Calculated properties

Calculations on tetragonal Ru1 Zn1 (P4/nmm) with r2SCAN meta-GGA yield a 4d orbital population per Ru atom (occupied states) of 7.4, a DOS-weighted average of E − E_F over occupied Ru 4d states of -3.21 eV, a 3d orbital population per Zn atom (occupied states) of 10 and a DOS-weighted average of E − E_F over occupied Zn 3d states of -7.95 eV. With r2SCAN meta-GGA, we obtain for orthorhombic Ca2 Fe1 Rh2 (Immm) a 3d orbital population per Fe atom (occupied states) of 6.5, a DOS-weighted average of E − E_F over occupied Fe 3d states of -3.09 eV, a 4d orbital population per Rh atom (occupied states) of 8.8 and a DOS-weighted average of E − E_F over occupied Rh 4d states of -2.13 eV. With r2SCAN meta-GGA, we obtain for La2Hf2O7 pyrochlore a 5d orbital population per La atom (occupied states) of 1.1, a La 5d-band center vs. VBM (occupied states) of -2.39 eV, a 4f orbital population per La atom (occupied states) of 0.2, a La 4f-band center vs. VBM (occupied states) of -1.38 eV, a 5d orbital population per Hf atom (occupied states) of 1.7 and a Hf 5d-band center vs. VBM (occupied states) of -2.73 eV. Calculations on tetragonal Ca2 Mg1 Pt4 Sb3 (P-4m2) with r2SCAN meta-GGA yield a 5d orbital population per Pt atom (occupied states) of 9.3, a DOS-weighted average of E − E_F over occupied Pt 5d states of -3.60 eV, a 5s orbital population per Sb atom (occupied states) of 1.7, a DOS-weighted average of E − E_F over occupied Sb 5s states of -10.35 eV, a 5p orbital population per Sb atom (occupied states) of 3.8 and a DOS-weighted average of E − E_F over occupied Sb 5p states of -4.09 eV. Calculations on monoclinic Ca2 O6 Sc1 Ta1 (P2_1/c) with r2SCAN meta-GGA yield a 3d orbital population per Sc atom (occupied states) of 1.2, a Sc 3d-band center vs. VBM (occupied states) of -2.27 eV, a 5d orbital population per Ta atom (occupied states) of 2.4, a Ta 5d-band center vs. VBM (occupied states) of -3.24 eV, a 2p orbital population per O atom (occupied states) of 5.1 and an O 2p-band center vs. VBM (occupied states) of -1.66 eV. Calculations on LaPt6Ge3Si (P-6m2) with r2SCAN meta-GGA yield a 5d orbital population per La atom (occupied states) of 2.3, a DOS-weighted average of E − E_F over occupied La 5d states of -3.58 eV, a 4f orbital population per La atom (occupied states) of 0.2, a DOS-weighted average of E − E_F over occupied La 4f states of -2.74 eV, a 5d orbital population per Pt atom (occupied states) of 9.0 and a DOS-weighted average of E − E_F over occupied Pt 5d states of -4.18 eV. Calculations on orthorhombic Ag3 Sc1 Y4 (Pmmm) with r2SCAN meta-GGA yield a 4d orbital population per Y atom (occupied states) of 2.2, a DOS-weighted average of E − E_F over occupied Y 4d states of -1.62 eV, a 3d orbital population per Sc atom (occupied states) of 1.7, a DOS-weighted average of E − E_F over occupied Sc 3d states of -1.01 eV, a 4d orbital population per Ag atom (occupied states) of 9.7 and a DOS-weighted average of E − E_F over occupied Ag 4d states of -5.19 eV. With r2SCAN meta-GGA, we obtain for trigonal Cs1 F6 Hg1 Rh1 (P312) a 5p orbital population per Cs atom (occupied states) of 6.0, a Cs 5p-band center vs. VBM (occupied states) of -6.58 eV, a 5d orbital population per Hg atom (occupied states) of 9.9, a Hg 5d-band center vs. VBM (occupied states) of -5.34 eV, a 4d orbital population per Rh atom (occupied states) of 7.0 and a Rh 4d-band center vs. VBM (occupied states) of -1.75 eV. With r2SCAN meta-GGA, we obtain for monoclinic As2 O8 Sr1 Ti1 (C2/m) a 3d orbital population per Ti atom (occupied states) of 1.9, a Ti 3d-band center vs. VBM (occupied states) of -3.53 eV, a 4s orbital population per As atom (occupied states) of 0.5, an As 4s-band center vs. VBM (occupied states) of -8.30 eV, a 4p orbital population per As atom (occupied states) of 1.1 and an As 4p-band center vs. VBM (occupied states) of -4.60 eV. With r2SCAN meta-GGA, we obtain for tetragonal Cr1 Ge4 Ni15 (P4/mmm) a 3d orbital population per Cr atom (occupied states) of 5.1, a DOS-weighted average of E − E_F over occupied Cr 3d states of -2.56 eV, a 3d orbital population per Ni atom (occupied states) of 8.9, a DOS-weighted average of E − E_F over occupied Ni 3d states of -2.04 eV, a 4s orbital population per Ge atom (occupied states) of 1.5 and a DOS-weighted average of E − E_F over occupied Ge 4s states of -9.87 eV. Calculations on monoclinic Cl6 K3 Mo1 (P2_1/c) with r²SCAN+U+rVV10 yield a 3p orbital population per K atom (occupied states) of 6.0, a K 3p-band center vs. VBM (occupied states) of -12.04 eV, a 4d orbital population per Mo atom (occupied states) of 4.5, a Mo 4d-band center vs. VBM (occupied states) of -2.41 eV, a 3p orbital population per Cl atom (occupied states) of 5.6 and a Cl 3p-band center vs. VBM (occupied states) of -2.04 eV. With r²SCAN+rVV10, we obtain for Bi3TeSe6 (P21/m) a 6s orbital population per Bi atom (occupied states) of 2.0, a DOS-weighted average of E − E_F over occupied Bi 6s states of -11.07 eV, a 6p orbital population per Bi atom (occupied states) of 2.3, a 5s orbital population per Te atom (occupied states) of 1.9, a DOS-weighted average of E − E_F over occupied Te 5s states of -12.36 eV and a 5p orbital population per Te atom (occupied states) of 3.5. Calculations on cubic Br12 Ca3 Cs4 Rb1 (Im-3m) with r²SCAN+rVV10 yield a 5p orbital population per Cs atom (occupied states) of 6.0, a DOS-weighted average of E − E_F over occupied Cs 5p states of -6.65 eV, a 4p orbital population per Rb atom (occupied states) of 6.0, a DOS-weighted average of E − E_F over occupied Rb 4p states of -8.24 eV, a 4p orbital population per Br atom (occupied states) of 5.7 and a DOS-weighted average of E − E_F over occupied Br 4p states of -0.84 eV. Calculations on hexagonal Ag2 Ba1 (P6/mmm) with r2SCAN meta-GGA yield a 5p orbital population per Ba atom (occupied states) of 6.0, a DOS-weighted average of E − E_F over occupied Ba 5p states of -14.28 eV, a 4d orbital population per Ag atom (occupied states) of 9.9 and a DOS-weighted average of E − E_F over occupied Ag 4d states of -4.96 eV. Calculations on tetragonal Ge1 Rh1 Zn1 (I4/mmm) with r2SCAN meta-GGA yield a 4p orbital population per Ge atom (occupied states) of 2.6 and a DOS-weighted average of E − E_F over occupied Ge 4p states of -4.42 eV. With r2SCAN meta-GGA, we obtain for rhombohedral As3 Se5 Y8 (R-3m) a 4d orbital population per Y atom (occupied states) of 2.1, a 4s orbital population per As atom (occupied states) of 1.5, a DOS-weighted average of E − E_F over occupied As 4s states of -11.62 eV, a 4p orbital population per As atom (occupied states) of 3.9, a DOS-weighted average of E − E_F over occupied As 4p states of -3.47 eV and a 4p orbital population per Se atom (occupied states) of 4.7.